Calculated properties

Q: What does HSE06 give for a pair made of C incorporated on the O sublattice and N incorporated on the O sublattice in m-ZrO2 (charge 0, spin 1/2, on the O site with 4 Zr at a mean 2.21 Å and the O site with 3 Zr at a mean 2.09 Å, about C1 symmetry, nucleus: Zr with 6 O at 2.08 to 2.21 Å and 1 C at 2.46 Å, 3.04 Å from the atom with the most spin) (remark: this charge is never the stable one; the isotropic part is numerically unsure by about 3 MHz; the isotropic part lacks core polarization)?
A: The ⁹¹Zr principal hyperfine coupling constant of smallest magnitude is -52.0 MHz, the ⁹¹Zr principal hyperfine coupling constant of intermediate magnitude is -52.4 MHz and the largest-magnitude principal value of the ⁹¹Zr hyperfine tensor is -83.0 MHz.